Computed values

Within LDA (VWN)+SOC, trigonal SrAl$_{2}$C$_{2}$ (space group P-3m1) is found to have a conduction-band effective mass of 0.35 m_e. Within rigid-ion Morse (force field), Mg5ZnO6 (space group P-3m1) (+1.5% biaxial strain in the (0001) plane) is found to have a strain energy per atom of 4.496 meV/atom and an average in-plane stress (σ$_{xx}$ + σ$_{yy}$)/2 (tensile > 0) of 4.958 GPa. Within r2SCAN, orthorhombic SrIn$_{2}$O$_{4}$ (space group Ama2) is found to have an enthalpy of formation of -2.01 eV atom⁻¹. BaZn2Bi2 (space group Fmmm) was studied in HSEsol, where its computed energy gap equals 0.00 eV. YHgO6I (space group P312) (on the lattice of AcHgO6I) was studied in PBEsol (remark: without LO-TO splitting), where its top zone-centre optical mode equals 609 cm⁻¹. tetragonal ZnIn$_{2}$SnN$_{4}$ (space group I-4) (at the lattice parameters of ZnGa$_{2}$SnN$_{4}$) was studied in PBEsol (remark: without LO-TO splitting), where its top zone-centre optical mode equals 738 cm⁻¹. Within PBEsol, cubic CsRbZnSe (space group F-43m) (at the lattice parameters of CsRbZnTe) is found to have a computed energy gap of 1.66 eV. Within PBEsol, monoclinic InGaAlSbP$_{4}$ (space group Pm) is found to have a V/N of 22.8 Å3/atom. cubic ordered KTa$_{0.75}$Nb$_{0.25}$O$_{3}$ (space group Im-3m) was studied in r2SCAN (remark: doubtful: two programs disagree under PBEsol), where its frequency of the lowest Γ-point optical mode (negative values denote imaginary frequencies) equals -109.2 cm⁻¹. Within PET-OMat-S (machine-learned potential), trigonal BeZnSeTe (space group P3m1) (at 1 GPa) is found to have an average lattice thermal conductivity at 300 K of 18.47 W/m·K, a basal-plane (⊥ c) lattice thermal conductivity at T = 300 K of 20.27 W/m·K, a lattice thermal conductivity parallel to c (300 K) of 14.87 W/m·K and an isotropic average of the lattice thermal conductivity tensor at 300 K in the absence of isotopic disorder of 20.04 W/m·K. Ag2ZnSiO4 (space group I-42m) was studied in PBEsol, where its frequency of the lowest Γ-point optical mode (negative values denote imaginary frequencies) equals -26.77 cm⁻¹. Within HSE12s, cubic BaAsO$_{3}$ (space group Fm-3m) is found to have a computed smallest valence-to-conduction band gap at the same k-point of 2.862 eV. orthorhombic ZrSi$_{2}$C$_{3}$ (space group Imm2) (ε_[010] = +1.5%, uniaxial) was studied in vdW-DF, where its V/N equals 12.8 Å3/atom. RbCa2O6I (space group R-3) was studied in HSE06, where its computed energy gap equals 4.52 eV. TiGaB (space group P-6m2) (+1% biaxial strain in the (0001) plane) was studied in PBEsol, where its near-Fermi-level density of states (DOS, window half-width ≈ 0.2 eV) equals 0.169 states/eV per atom, its average Fermi velocity equals 3.274 10⁵ m/s, its strain energy per atom equals 3.219 meV/atom and its average in-plane stress (σ$_{xx}$ + σ$_{yy}$)/2 (tensile > 0) equals 4.201 GPa. Within optPBE-vdW, RbZnP (space group P4/nmm) is found to have a c$_{44}$ of 7.62 GPa, a VRH Poisson's ratio of 0.282, an isotropic aggregate V$_{P}$ of 3.320 km s⁻¹, a speed of sound (shear waves, polycrystal) of 1.830 km s⁻¹ and a Debye temperature from elastic wave velocities of 207.9 K.